low-density non-crystalline InGaZnO₄ (mass density 5.53 g/cm³), O atom (bonded to 1 Ga and 3 Zn; 3.05 Å from the defect) at an O vacancy holding two H (charge +2; as one H on metal and a hydroxyl; the missing O was bonded to 1 In, 1 Ga and 1 Zn; nearest metals Zn at 1.9 Å, In at 2.1 Å, Ga at 2.7 Å, Zn at 3.4 Å and Zn at 3.4 Å) / LAK on r2SCAN geometries (remark: such values missed their lab check; a learned potential made the glass) / ¹⁷O quadrupole coupling C_Q (eQV_zz/h): -2.44 MHz
a-In–Ga–Zn–O with cation ratio In:Ga:Zn = 10:1:1, O atom (bonded to 2 In and 1 Ga at 1.79 to 2.17 Å), pristine structure from quench run 2 / LAK on r2SCAN geometries (remark: such values missed their lab check; a learned potential made the glass) / ¹⁷O quadrupole coupling C_Q (eQV_zz/h): 5.01 MHz